Calculated properties

TiO2 (anatase, 16 f.u.) with B on 1 of the Ti sites and 1 H in interstitial positions, space group P1, fully optimized lattice, most stable atomic arrangement found; r2SCAN+rVV10 (remark: not checked against measurements); mean bond length of Ti: 1.942 Å; shortest bond of Ti: 1.799 Å; effective coordination number of Ti: 5.9; largest displacement of Ti from its ideal site: 0.13 Å; mean bond length of B: 1.377 Å; shortest bond of B: 1.363 Å
anatase TiO2 co-doped with 1 Y and 1 P on Ti sites per 16 formula units, lowest-energy configuration found, zero stress, space group Pm; r2SCAN+rVV10 (remark: not checked against measurements); mean bond length of Ti: 1.936 Å; effective coordination number of Ti: 5.6; mean bond length of Y: 2.196 Å; effective coordination number of Y: 5.3; mean bond length of P: 1.556 Å; effective coordination number of P: 4